DFT results

MACE-MPA-0+D3(BJ) (machine-learned potential) gives BiSb3P4O4 [P1, triclinic] a shear modulus (VRH average) of 12.81 GPa, a Young's modulus E in the Hill approximation of 34.16 GPa, a Poisson's ratio (Hill) of 0.334, a longitudinal wave velocity of the polycrystalline aggregate of 3.136 km/s, a polycrystalline shear wave velocity of 1.567 km/s and a θD^el of 192.1 K. DFT (LDA) predicts that SnSiGe2S4Se4 [C2/m, monoclinic] (remark: doubtful: it includes the strain energy of another functional's geometry) has an enthalpy of mixing ΔH_mix from the P-3m1 end members SnGeS2Se2 and SiGeS2Se2 of 7.392 meV atom⁻¹. DFT-PBEsol predicts that Y3Ag2Al [P4/mmm, tetragonal] has a density of states N(E) averaged over approximately EF ± 0.4 eV of 0.755 states/eV per atom. DFT-r2SCAN predicts that Ga4AsP3 [Amm2, orthorhombic] has a cell volume per atom of 22 Å3/atom. DFT-HSE06 gives HgAu5Cu2 [I4/mmm, tetragonal] a calculated band gap of 0.0 eV. DFT-r2SCAN gives Li3NbO4 [I-42m] a hole effective mass (harmonic mean over directions) of 2.207 m₀. DFT-r2SCAN predicts that MgCoGa [I4mm, tetragonal] has an elastic stiffness coefficient c12 of 71.44 GPa, an elastic stiffness coefficient c13 of 54.96 GPa, an elastic stiffness coefficient c33 of 116.4 GPa, an elastic stiffness coefficient c44 of 79.49 GPa, a highest spin magnetic moment among all atomic sites of 0.866 μ_B and a Poisson's ratio (Hill) of 0.214. PET-OMAD-S (machine-learned potential) gives Al6P5As [P-4m2, tetragonal] a cell volume per atom of 21 Å3/atom. DFT-r2SCAN gives Mg2NiZn [Fm-3m] a cell volume per atom of 15 Å3/atom. DFT-HSE06 predicts that MgIr2Ga [Fm-3m, cubic] has a calculated band gap of 0.0 eV. DD-PBE0 gives SrMoO4 [Cmcm, orthorhombic] a calculated smallest valence-to-conduction band gap at the same k-point of 6.680 eV. MS-PBEl predicts that Ta4C3Si [Pmm2, orthorhombic] (lattice fixed to that of Mo4C3Si) has a density of states N(E) averaged over approximately EF ± 0.2 eV of 0.618 states/eV per atom. PET-OMAD-S (machine-learned potential) predicts that In3BP2Sb2 [Cm, monoclinic] has a shear modulus (VRH average) of 23.58 GPa, a Young's modulus E in the Hill approximation of 62.30 GPa, a Poisson's ratio (Hill) of 0.321, a Vickers hardness (empirical model) of 3.561 GPa, a longitudinal wave velocity of the polycrystalline aggregate of 4.043 km/s and a polycrystalline shear wave velocity of 2.076 km/s. DFT-PBEsol gives Cd2Zn3S3Se2 [R3m, rhombohedral] (remark: without LO-TO splitting) a maximum zone-center phonon frequency (no LO-TO splitting) of 320 cm-1. RPA@r2SCAN gives Ti3SO5 [P31m, trigonal] an enthalpy of formation of -2.7 eV atom⁻¹. DFT-HSE06 predicts that Rh6CuNiAl4 [I4/mmm, tetragonal] (-2.25% (100) biaxial strain) has a magnetic moment of 0.1 Bohr magnetons per atom.